DFT results

Within r²SCAN with semicore states, an O atom (bonded to 1 In, 1 Ga and 1 Zn at 1.83 to 2.09 Å) in underdense amorphous InGaZnO4 of density 5.53 g/cm³ (defect-free, melt-quenched sample 1) (remark: such values missed their lab check; a learned potential made the glass) is found to have a quadrupole coupling C_Q of ¹⁷O of 4.20 MHz.